{"formula": "TlYCrCl6", "sg": "C2", "xc": "r2SCAN+U+rVV10", "site-resolved magnetic moment (Cr) [Bohr magnetons]": 3.46}
{"formula": "RbNa2VS4", "sg": "I-42m", "xc": "r2SCAN+rVV10 shifted to the HSE06 gap", "calculated absorption onset energy minus bandgap [eV]": 0.01, "energy at which direct absorption first reaches 10 per micrometre [eV]": 2.70, "direct absorption coefficient at 589 nm [per μm]": 0.00, "theoretical maximum power conversion efficiency of a 0.5 μm thick solar cell from direct absorption [%]": 14.0}
{"formula": "Al2CaIr", "sg": "Pnma, no. 62", "xc": "r²SCAN", "distance between the nearest iridium and aluminum atoms [Å]": 2.53, "distance between the nearest calcium and iridium atoms [Å]": 2.88}
{"formula": "Cu6In6Y", "sg": "Immm, no. 71", "xc": "r²SCAN", "atomic volume [Å3/atom]": 17.4}
{"formula": "Al2BeN4Si", "sg": "I-42m, no. 121", "xc": "r²SCAN", "C11 [GPa]": 332, "C12 [GPa]": 154, "C13 [GPa]": 160, "C33 [GPa]": 358, "C44 [GPa]": 210, "C66 [GPa]": 203}
{"formula": "F5Pb2Rb", "sg": "Immm, no. 71", "xc": "r2SCAN shifted to the HSE06 gap", "RI (long-wavelength limit)": 1.73, "optical dielectric constant": 2.99, "index of refraction at 589 nm": 1.76, "long-wavelength birefringence": 0.025, "double refraction for 589 nm light": 0.029, "Abbe number (νd)": 33}
{"formula": "Au2MoPd9", "sg": "P4/mmm, no. 123", "xc": "r²SCAN", "bulk modulus B [GPa]": 185}
{"formula": "KVBrCl4", "sg": "C2/m", "xc": "r2SCAN+U+rVV10", "electron m* at 10° relative to the a–b plane normal [mₑ]": 5.3, "b-axis electron effective mass [mₑ]": 8.2, "electron mass 10° off the a-axis [mₑ]": 9.4}
{"formula": "CGe6Sc10", "sg": "P-31m, no. 162", "xc": "r²SCAN", "mean imaginary dielectric constant ε₂ due to interband transitions at wavelengths of 800 to 2500 nm": 23}
{"formula": "Na4Se4Th", "sg": "C2/m, no. 12", "xc": "r2SCAN+rVV10", "average Bader volume of Na [Å3]": 10.4, "average Bader volume of Th [Å3]": 22.2, "average Bader volume of Se [Å3]": 44.5}
{"formula": "Y2Rh4IrB4", "sg": "Fmmm", "xc": "r²SCAN", "remark": "metallic, and in good metals electrons carry most of the heat", "B/G": 2.08, "longitudinal speed of sound [km s⁻¹]": 6.12, "transverse acoustic velocity [km s⁻¹]": 3.31, "mean sound speed [km s⁻¹]": 3.70, "Debye temperature TD [K]": 462, "κ_min [W/mK]": 1.2}
{"formula": "La2NpS5", "sg": "Pnma", "case": "237Np Mössbauer spectrum", "xc": "r²SCAN", "Np Mössbauer isomer shift with respect to NpAl2 [mm/s]": -2}
{"formula": "AlB2Mn5Nb2", "sg": "P4/mbm, no. 127", "xc": "r²SCAN", "partial DOS of Nb 4d states at EF per eV and Nb atom": 0.27, "partial DOS of Mn 3d states at EF per eV and Mn atom": 0.46, "partial DOS of Al 3p states at EF per eV and Al atom": 0.098, "partial DOS of B 2p states at EF per eV and B atom": 0.080}
{"formula": "NaScSn2Cl8", "sg": "P2/m", "xc": "r2SCAN+rVV10", "effective electron mass m*e (∥ [101]) [mₑ]": 0.59, "electron effective mass me* at 5° to [10−1] [mₑ]": 1.6, "b-axis electron effective mass [mₑ]": 6.2}
{"formula": "TiP2S6", "sg": "R3", "xc": "r2SCAN+rVV10 shifted to the HSE06 gap", "refractive index for 589 nm light polarised normal to the c axis": 3.55, "nc(589 nm)": 3.05}
{"formula": "Ba8AgAu3", "sg": "R-3m", "xc": "r2SCAN+rVV10", "modulus of rigidity [GPa]": 5.5, "tensile modulus [GPa]": 14.4, "Poisson ratio (ν)": 0.31, "mass per unit volume [g cm⁻³]": 5.18, "bulk modulus [GPa]": 12.1, "universal elastic anisotropy (AU)": 0.45}
{"formula": "AgGa6La", "sg": "P4/mmm, no. 123", "xc": "r²SCAN", "CIE L*": 81, "a* coordinate in CIELAB color space": 1, "yellowness (b*)": -4, "chroma C*": 4}
{"formula": "Ce2MnS6Sc", "sg": "R3, no. 146", "xc": "r²SCAN", "site-resolved magnetic moment (Mn) [Bohr magnetons]": 4.28, "site-resolved magnetic moment (Sc) [Bohr magnetons]": 0.05}
{"formula": "PoSe2Y2", "sg": "Immm, no. 71", "xc": "r2SCAN+rVV10", "me* [mₑ]": 0.49}
{"formula": "CoSi3Th", "sg": "I4mm, no. 107", "xc": "r²SCAN", "average Bader volume of Th [Å3]": 20.4, "average Bader volume of Co [Å3]": 14.3, "average Bader volume of Si [Å3]": 15.6}
{"formula": "Cu2Te2Tl", "sg": "I4/mmm, no. 139", "xc": "r²SCAN", "Tl 6s electron count per atom (filled states)": 1.9, "occupied Tl 6s band centre relative to EF [eV]": -5.55, "Tl 6p electron count per atom (filled states)": 1.0, "Cu 3d electron count per atom (filled states)": 9.8, "occupied Cu 3d band centre relative to EF [eV]": -2.71, "Te 5s electron count per atom (filled states)": 1.8}
{"formula": "AlNbPt2", "sg": "P6_3/mmc, no. 194", "xc": "r²SCAN", "atomic volume [Å3/atom]": 16.3}
{"formula": "Fe3(SO4)4·2H2O", "sg": "P21/c", "xc": "HSE", "calculated band gap Eg [eV]": 1.09}
{"formula": "MgNa4Si2Te6", "sg": "C2, no. 5", "xc": "r2SCAN+rVV10 shifted to the HSE06 gap", "RI (long-wavelength limit)": 2.51, "optical dielectric constant": 6.32, "index of refraction at 589 nm": 2.75, "long-wavelength birefringence": 0.200, "double refraction for 589 nm light": 0.257, "energy at which direct absorption first reaches 1 per micrometre [eV]": 2.76}